Computed values

MS2 gives GaPtTa [F-43m] a cell volume per atom of 17.9 Å³/atom.

MACE-MPA-0 (machine-learned potential) gives B3AlN3As [Pm] (remark: doubtful: it relaxed to a cell whose proportions differ from the given one's by over 8%) a Debye characteristic temperature from elastic data of 576.1 K.

DFT (PBEsol) gives AgSbS [Pnma] (remark: without LO-TO splitting) an ω_max(Γ) of 341 cm⁻¹.

r2SCAN+rVV10 predicts that In7N2P4As [R3m] has a cell volume per atom of 22.8 Å³/atom.

DFT (PBEsol) predicts that Cu2AgRu [Pmm2] has a cell volume per atom of 13.4 Å³/atom.

DFT (PBEsol) gives Hg4TeSe3 [P-43m] a speed of sound (shear waves, polycrystal) of 1.312 km s⁻¹ and a Debye characteristic temperature from elastic data of 141.3 K.

HSE06 hybrid DFT gives Ca2SeH2 [I4/mmm] (remark: doubtful) an electron effective mass m* of 0.43 mₑ.

GW (G₀W₀@HSE06) gives gallium(II) oxide [Immm] (at p = 2 GPa) a calculated smallest valence-to-conduction band gap at the same k-point of 4.160 eV.